Computed values

Calculations on a P substitutional on Ga in gallium arsenide (charge +1, spin 1/2, about C3v symmetry, nucleus: Ga with 4 As at 2.45 to 2.46 Å, 6.16 Å from the atom with the most spin, mean of 6 alike) with PBEsol on HSE06 geometries yield an atomic spin population (Voronoi partitioning) of 0.008 electrons.

Calculations on a S substitutional on N in ordered In0.125Al0.875N [No. 8] (an ordered alloy, on the 2a site with 4 Al neighbours at a mean 1.94 Å) with DFT (r2SCAN) (remark: this charge state isn't settled) yield a d_min(S–Al), q = 0 of 2.25 Å and a Δr(S) from the lattice site, q = 0 of 0.13 Å.

With rev-vdW-DF2//r2SCAN+rVV10, we obtain for an inhibitor layer of pyridine (bound by pyridine → pyridine*) on a-SiO2 (4.1 OH/nm²) (1.45 nm² cell) (remark: r2SCAN+rVV10 missed its lab check on layers' densities and losses; one patch of a glass that a learned potential made; the slab has a lower form; this layer may not form) a coverage-dependent reaction energy per added molecule (0 to 0.7 molecules per nm²) of -1.15 eV and a coverage-dependent reaction energy per added molecule (0.7 to 1.4 molecules per nm²) of -0.87 eV.

With harmonic transition-state theory on rev-vdW-DF2, we obtain for the decomposition of surface-bound MoO2Cl2 to surface-bound MoOCl2 and O on Mo(110) with 5.3 coadsorbed H atoms per nm² (1.12 nm² cell) (remark: this method missed its lab check on clean surfaces' barriers; it may split as it lands; may be too fast, as any rise to the separated fragments isn't counted) a lg(k_fwd/s⁻¹) at 200 °C of 10.1, a lg(k_fwd/s⁻¹) at 300 °C of 10.6 and a lg(k_fwd/s⁻¹) at 400 °C of 11.0.